First-principles data

| Compound | Space group | Theory | Remark | Result |
|---|---|---|---|---|
| film of Ar(111) [Fm-3m] on ZnS(10-10) [P6₃mc] [4H polytype] | - | r2SCAN+rVV10 | - | ideal work of separation (W_sep) 0.151 J/m^2; shortest distance across the interface 3.20 Å; interfacial dipole shift -0.369 eV |
| HfS3 on ZrSe3 | - | r2SCAN+rVV10 with HSE06 band edges | - | barrier height for electrons going from ZrSe₃ to HfS₃ -0.0469 eV |
| Al3Tl on amorphous HfSiO4 | - | r2SCAN with HSE06 band edges | a learned potential made the glass; doubtful | hole barrier height 4.89 eV |
| film of DyH₂(110) [Fm-3m] on CdS(110) [F-43m] | - | r2SCAN+rVV10 | - | shortest distance across the interface 2.57 Å; interfacial dipole shift -3.03 eV |
| C2/m SrBi2O4(100) on Fm-3m Na2O(110) | - | r2SCAN+rVV10 with HSE06 band edges | - | barrier height for holes going from SrBi₂O₄ to Na₂O -0.252 eV; barrier height for electrons going from Na₂O to SrBi₂O₄ -0.310 eV |
| film of Rh(001) on In₂O₃(110) (bixbyite structure) | - | r2SCAN+rVV10 with HSE06 band edges | - | electron barrier height -0.0686 eV |
| GaFeMn | P6₃/mmc | DFT (r2SCAN) | - | volume 13.3 Å³ per atom |
| interface between Hf₀.₉Er₀.₁O₁.₉₅ and GaN | - | r2SCAN with hybrid band edges | a learned potential made the glass; 4f levels left out | valence band offset (barrier for holes) 1.10 eV |
| Aea2 Si2CN4(100) on Pm-3m Ca3SnO(110) | - | r2SCAN+rVV10 | - | ideal work of separation (W_sep) 1.39 J/m^2; shortest distance across the interface 2.43 Å; interfacial dipole shift 1.98 eV |
| Ag2GaAlS4 | I-4 | HSEsol | - | computed band-gap energy 2.64 eV |
| Pm-3m HfRu(110) on Immm RbO(011) | - | r2SCAN+rVV10 | - | shortest distance across the interface 1.96 Å; interfacial dipole shift 4.00 eV |
| bilayer with Mo₀.₂₅W₀.₇₅S₂ on top of PtSeTe | - | r2SCAN+rVV10 with HSE06 band edges | - | barrier height for electrons going from PtSeTe to Mo₀.₂₅W₀.₇₅S₂ -0.148 eV |